DFT results

Calculations on a Ga atom (bonded to 4 O at 1.82 to 1.87 Å) (the lower in coupling of 2 such) in amorphous Ga-Zn oxide (Ga:Zn = 5:1) (defect-free, quenched sample 8) with HSE06 on r²SCAN geometries (remark: such values missed their lab check; a learned potential made the glass) yield a C_Q (e²qQ/h) of ⁷¹Ga of -13.1 MHz.